Simulation summary

formula & system & theory & remark & result \\
\hline
amorphous Ga-Zn oxide (Ga:Zn = 1:5) & Zn atom (bonded to 4 O; 3.95 Å from the defect) at an O vacancy holding two H (charge +2; as one H on metal and a hydroxyl; the missing O was bonded to 1 Ga and 3 Zn; nearest metals Ga at 1.7 Å, Zn at 2.1 Å, Zn at 2.1 Å, Zn at 2.3 Å and Zn at 3.4 Å) & HSE06 on r2SCAN geometries & such values missed their lab check; a learned potential made the glass & ⁶⁷Zn quadrupole coupling constant (C_Q) -21.6 MHz \\
amorphous mixed oxide of indium, gallium and zinc in the atomic proportions 5:1:6 & Zn atom (bonded to 4 O; 3.94 Å from the defect) at an O vacancy (charge +2; the missing O was bonded to 1 In and 3 Zn; nearest metals Zn at 2.2 Å, In at 2.3 Å, Zn at 2.3 Å, Zn at 2.9 Å and Zn at 3.7 Å) & r2SCAN & such values missed their lab check; a learned potential made the glass; includes a lasting rearrangement of the glass & ⁶⁷Zn quadrupole coupling constant (C_Q) -19.5 MHz; asymmetry parameter η of the electric field gradient tensor 0.27 \\
amorphous mixed oxide of indium, gallium and zinc in the atomic proportions 2:1:2 & Zn atom (bonded to 4 O; 3.85 Å from the defect) at an O vacancy (charge 0; the missing O was bonded to 2 In and 1 Ga; nearest metals In at 1.5 Å, In at 2.0 Å, Ga at 2.1 Å, Ga at 3.2 Å and Zn at 3.4 Å) & r2SCAN & such values missed their lab check; a learned potential made the glass & ⁶⁷Zn quadrupole coupling constant (C_Q) 27.3 MHz; asymmetry parameter η of the electric field gradient tensor 0.48 \\
amorphous indium-zinc oxide (5:1 In:Zn) & Zn atom (bonded to 4 O; 3.99 Å from the defect) at an O vacancy holding one H (charge +1; as H on metal; the missing O was bonded to 3 In; nearest metals In at 2.0 Å, In at 2.3 Å, In at 2.3 Å, Zn at 3.0 Å and In at 3.4 Å) & LAK on r2SCAN geometries & such values missed their lab check; a learned potential made the glass & ⁶⁷Zn quadrupole coupling constant (C_Q) 22.3 MHz \\
amorphous gallium-zinc oxide (1:1 Ga:Zn) & Zn atom (bonded to 4 O; 2.22 Å from the defect) at interstitial H (charge -1; as a hydroxyl; nearest metals Zn at 2.2 Å, Zn at 2.4 Å, Ga at 2.5 Å, Ga at 3.0 Å and Ga at 3.0 Å) & LAK on r2SCAN geometries & such values missed their lab check; a learned potential made the glass; metals trap two of the electrons; includes a lasting rearrangement of the glass & ⁶⁷Zn quadrupole coupling constant (C_Q) 38.5 MHz \\
amorphous gallium-zinc oxide (1:2 Ga:Zn) & Zn atom (bonded to 4 O at 1.91 to 2.11 Å) (the lower in coupling of 2 such), defect-free, quenched sample 5 & r2SCAN & such values missed their lab check; a learned potential made the glass & ⁶⁷Zn quadrupole coupling constant (C_Q) -18.5 MHz; asymmetry parameter η of the electric field gradient tensor 0.29 \\
amorphous In-Ga-Zn oxide (In:Ga:Zn = 1:3:6) & Zn atom (bonded to 4 O at 1.92 to 2.05 Å), defect-free, quenched sample 5 & r2SCAN & such values missed their lab check; a learned potential made the glass & ⁶⁷Zn quadrupole coupling constant (C_Q) 27.9 MHz; asymmetry parameter η of the electric field gradient tensor 0.22 \\
amorphous mixed oxide of indium, gallium and zinc in the atomic proportions 2:1:1 & Zn atom (bonded to 4 O; 3.98 Å from the defect) at an O vacancy with one H 2.9 Å away (charge -1; as H on metal; the missing O was bonded to 2 In, 1 Ga and 1 Zn; the metals nearest to the vacant site are Ga at 1.6 Å, In at 1.9 Å, Zn at 2.3 Å, In at 2.3 Å and Zn at 3.0 Å) & HSE06 on r2SCAN geometries & such values missed their lab check; a learned potential made the glass; it may ionize in a larger cell; metals trap two of the electrons, and in HSE06 such forms are almost never as stable as charge +1; the sign means little, as η is near 1 & ⁶⁷Zn quadrupole coupling constant (C_Q) -12.9 MHz \\
amorphous indium-zinc oxide (1:5 In:Zn) & Zn atom (neighbours O at 1.94, 1.95, 1.99 and 2.04 Å; nearest metal Zn at 2.76 Å; 2.49 Å from the defect) at interstitial H (charge +1; as a hydroxyl; nearest metals Zn at 2.2 Å, Zn at 2.4 Å, Zn at 2.5 Å, Zn at 2.6 Å and Zn at 3.0 Å) & LAK on r2SCAN geometries & such values missed their lab check; a learned potential made the glass; includes a lasting rearrangement of the glass & ⁶⁷Zn quadrupole coupling constant (C_Q) 21.9 MHz; asymmetry parameter η of the electric field gradient tensor 0.62 \\
amorphous In-Zn oxide (In:Zn = 1:3) & Zn atom (neighbours O at 1.87, 1.87 and 1.90 Å; nearest metal Zn at 2.74 Å; 3.6 Å from the defect) at interstitial H (charge +1; as a hydroxyl; nearest metals Zn at 2.4 Å, Zn at 2.5 Å, In at 2.6 Å, In at 2.9 Å and Zn at 2.9 Å) & HSE06 on r2SCAN geometries & such values missed their lab check; a learned potential made the glass; includes a lasting rearrangement of the glass & ⁶⁷Zn quadrupole coupling constant (C_Q) 57.4 MHz; asymmetry parameter η of the electric field gradient tensor 0.21 \\
amorphous indium-zinc oxide (2:1 In:Zn) & Zn atom (bonded to 4 O; 3.17 Å from the defect) at interstitial H (charge +1; as a hydroxyl; nearest metals In at 2.6 Å, In at 2.6 Å, In at 2.7 Å, Zn at 2.8 Å and Zn at 2.9 Å) & r2SCAN & such values missed their lab check; a learned potential made the glass & ⁶⁷Zn quadrupole coupling constant (C_Q) 8.0 MHz; asymmetry parameter η of the electric field gradient tensor 0.83 \\
non-crystalline InGaZnO$_{4}$ & Zn atom (bonded to 4 O and 1 H; to 4 O without the defect; 2.01 Å from the defect) at an O vacancy holding one H (charge -1; as H on metal; the missing O was bonded to 1 Ga and 3 Zn; nearest metals Zn at 1.6 Å, Zn at 1.8 Å, Ga at 1.9 Å, Zn at 2.0 Å and In at 3.4 Å) & HSE06 on r2SCAN geometries & such values missed their lab check; a learned potential made the glass; metals trap two of the electrons, and in HSE06 such forms are almost never as stable as charge +1; the sign means little, as η is near 1 & ⁶⁷Zn quadrupole coupling constant (C_Q) -21.5 MHz \\
amorphous In-Ga-Zn oxide (In:Ga:Zn = 2:1:3) & Zn atom (neighbours O at 1.91, 1.93, 1.99 and 2.01 Å; nearest metal Zn at 2.95 Å; 3.49 Å from the defect) at an O vacancy (charge +2; the missing O was bonded to 2 In and 2 Zn; nearest metals Zn at 1.8 Å, In at 2.6 Å, Zn at 2.6 Å, In at 2.7 Å and In at 3.4 Å) & HSE06 on r2SCAN geometries & such values missed their lab check; a learned potential made the glass; includes a lasting rearrangement of the glass & ⁶⁷Zn quadrupole coupling constant (C_Q) -22.6 MHz; asymmetry parameter η of the electric field gradient tensor 0.30 \\
amorphous Ga-Zn oxide (Ga:Zn = 2:1) & Zn atom (bonded to 4 O; 3.59 Å from the defect) at interstitial H (charge +1; as a hydroxyl; nearest metals Ga at 2.3 Å, Zn at 2.6 Å, Zn at 2.6 Å, Ga at 3.0 Å and Zn at 3.3 Å) & LAK on r2SCAN geometries & such values missed their lab check; a learned potential made the glass & ⁶⁷Zn quadrupole coupling constant (C_Q) -29.8 MHz \\
amorphous indium-zinc oxide (1:2 In:Zn) & Zn atom (bonded to 5 O; 3.69 Å from the defect) at an O vacancy with one H 2.6 Å away (charge -1; as H on metal; the missing O was bonded to 2 In and 1 Zn; the metals nearest to the vacant site are Zn at 1.7 Å, In at 1.7 Å, In at 1.9 Å, In at 3.2 Å and Zn at 3.7 Å) & LAK on r2SCAN geometries & such values missed their lab check; a learned potential made the glass; metals trap two of the electrons, and in HSE06 such forms are almost never as stable as charge +1; the sign means little, as η is near 1 & ⁶⁷Zn quadrupole coupling constant (C_Q) 25.0 MHz \\
amorphous mixed oxide of indium, gallium and zinc in the atomic proportions 1:1:2 & Zn atom (bonded to 4 O; 3.51 Å from the defect) at an O vacancy (charge 0; the missing O was bonded to 1 Ga and 2 Zn; nearest metals Zn at 1.6 Å, Ga at 1.6 Å, Zn at 2.1 Å, Zn at 3.3 Å and Ga at 3.3 Å) & HSE06 on r2SCAN geometries & such values missed their lab check; a learned potential made the glass; includes a lasting rearrangement of the glass & ⁶⁷Zn quadrupole coupling constant (C_Q) -15.8 MHz \\